Simulation summary

Crystal & Case & Theory & Remark & Result \\
\hline
Si$_{52}$N$_{56}$H$_{16}$ supercell representing Si-rich amorphous SiN:H with 13 at% H & reaction Si-N + HBr → Si-Br + H-N of one molecule with one Si-N bond, one Si–N bond (1.78 Å) chosen for a low-lying TS, with 3 N and 1 Si around the attacked Si and 3 Si around the leaving N, whose other bonds lie at 103° and 113° to it & r2SCAN on r2SCAN+rVV10 geometries & barely checked against measurements; the glass is a bond-switching model; probably about 0.2 eV too low, to judge by coupled cluster on molecules; next to no barrier is left with zero-point energy; the attacked bond doesn't fully break & activation barrier (from the molecule's lowest state beside the bond) 0.06 eV \\
clean Ge(111) 2×2 surface with Ge adatoms & reaction Si3H8(g) → Si3H7* + H* (dissociative adsorption; Si3H7 goes to the Ge rest atom and H to the Ge adatom) at an adatom and the nearest rest atom (bare Ge and bare Ge), A = 1.66 nm² per surface cell & r2SCAN+rVV10 & this method missed its lab check on barriers & activation barrier (from the adsorbed state) 0.59 eV; transition-state energy (relative to the separated reactants) 0.13 eV; reverse barrier 1.35 eV; overall barrier (largest rise from any state to a later one) 0.59 eV \\
adsorbate-free α-quartz SiO$_{2}$(0001) terminated by siloxane bridges & etch step (*O)SiF3 + Cl2(g) → *OCl + SiClF3(g) (Cl2 breaking the last Si-O back bond; once the site has reacted with 3 HF), simulation cell of 1.44 nm² & HSE06-D3(BJ)//r2SCAN+rVV10 with a CCSD(T) cluster correction & r2SCAN+rVV10 missed its lab check on barriers; a lower path may exist & activation barrier (from the adsorbed state) 3.36 eV; transition-state energy (relative to the separated reactants) 3.14 eV; reverse barrier (from the adsorbed products) 1.91 eV; overall barrier (largest rise from any state to a later one, desorption included) 3.36 eV \\
(0001)-oriented beta-Si$_{3}$N$_{4}$ with surface concentrations of 6.0 NH$_{2}$/nm2 and 6.0 NH/nm2 & reaction N-H* + SiMe2(OMe)2 → N-SiMe2(OMe)* + MeOH (first ligand exchange), in-plane supercell area of 1.50 nm² & rev-vdW-DF2//r2SCAN+rVV10 & r2SCAN+rVV10 missed its lab check on barriers; a higher saddle may lie on the way & activation barrier (from the adsorbed state) 1.11 eV; transition-state energy (relative to the separated reactants) 0.58 eV; reverse barrier (from the adsorbed products) 0.87 eV; overall barrier (largest rise from any state to a later one, desorption included) 1.11 eV \\
Si(111) with a monolayer of Cl (one on each outermost Si atom) & etch step (*Si)3SiCl + NH3(g) → (*Si)3Si(NH2) + HCl(g) (NH3 replacing Cl), simulation cell of 1.15 nm² & r2SCAN+rVV10 & this method missed its lab check on barriers & activation barrier (from the adsorbed state) 0.93 eV; transition-state energy (relative to the separated reactants) 0.80 eV; reverse barrier (from the adsorbed products) 0.68 eV; overall barrier (largest rise from any state to a later one, desorption included) 0.93 eV \\
bare (110) surface of rutile SnO$_{2}$ & etch step CH2F2(g) → CH2F (on 1 O and 1 Sn) + F (on 1 Sn) (CH2F2 breaking its C-F bond), simulation cell of 1.29 nm² & RPBE//r2SCAN+rVV10 & not checked against measurements; sensitive to the slab's thickness & activation barrier (from the adsorbed state) 1.08 eV; transition-state energy (relative to the separated reactants) 1.06 eV; reverse barrier 2.26 eV \\
hydroxylated monoclinic HfO$_{2}$(001), with 7.6 bridging OH per nm² & reaction O-H* + SiH(NMe2)3 → O-SiH(NMe2)2* + HNMe2 (first ligand exchange), in-plane supercell area of 1.06 nm² & HSE06-D3(BJ)//r2SCAN+rVV10 & r2SCAN+rVV10 missed its lab check on barriers & activation barrier (from the adsorbed state) 0.22 eV; transition-state energy (relative to the separated reactants) -1.02 eV; reverse barrier (from the adsorbed products) 0.20 eV \\
amorphous Hf2Si2O5N2 & reaction Hf-O + H2 → Hf-H + H-O of one molecule with one Hf-O bond, at one 2.17 Å bond picked as typical, with the attacked Hf bonded to 6 O and 1 N, and the leaving O to 1 Si and 2 Hf at angles of 98° and 121° to the bond & r2SCAN on r2SCAN+rVV10 geometries & barely checked against measurements; a learned potential made the glass; other bonds change too; probably about 0.2 eV too low, to judge by coupled cluster on molecules; the search is unsure in glasses with a metal; includes the molecule's move from another atom, where it may react more easily; the attacked bond doesn't fully break & activation barrier (from the molecule's lowest state beside the bond) 1.57 eV \\
HfSiO$_{4}$ with an amorphous structure & reaction Si-O + NH3 → Si-NH2 + H-O of one molecule with one Si-O bond, single representative site, bond length 1.59 Å, bond angle 157° at the leaving O, nearest neighbors 4 O for the attacked Si and 1 Si and 1 Hf for the leaving O & PBE0-D3(BJ) on r2SCAN+rVV10 geometries & barely checked against measurements; a learned potential made the glass; other bonds change too; probably about 0.2 eV too low, to judge by coupled cluster on molecules; the search is unsure in glasses with a metal; includes the molecule's move from another atom, where it may react more easily; the attacked bond doesn't fully break; a higher saddle may lie on the way & activation barrier (from the molecule's lowest state beside the bond) 3.31 eV \\
Si$_{0.5}$Ge$_{0.5}$(100)-2×1 with one H saturating the dangling bond of each dimer atom & etch step (*Ge)(*Si)(*SiH)Ge(OH) + H2O(g) + H2O(g) → (*Ge)(*SiH)Ge(OH)2 + *SiH + H2O(g) (H2O breaking the Ge-Si back bond, with a second H2O as the proton's relay), at the Ge initially bonded to O (1.81 Å), Si (2.40 Å), Si (2.48 Å) and Ge (2.45 Å), breaking its 2.40 Å bond, 1.22 nm² cell & HSE06-D3(BJ)//r2SCAN+rVV10 with a ωB97M-V cluster correction & r2SCAN+rVV10 missed its lab check on barriers; one random arrangement of the alloy & activation barrier (from the adsorbed state) 2.33 eV; transition-state energy (relative to the separated reactants) 1.41 eV; reverse barrier (from the adsorbed products) 1.57 eV \\
otherwise clean GaN(10-10) with one Sc atom in the nearest like top site that isn't bonded to the site & reaction H* + H* → H2(g) (recombinative desorption) at two bonded surface atoms (Ga-H and N-H), A = 1.32 nm² per surface cell & rev-vdW-DF2//r2SCAN+rVV10 & r2SCAN+rVV10 missed its lab check on barriers & activation barrier 2.36 eV; reverse barrier (from the adsorbed products) 0.83 eV \\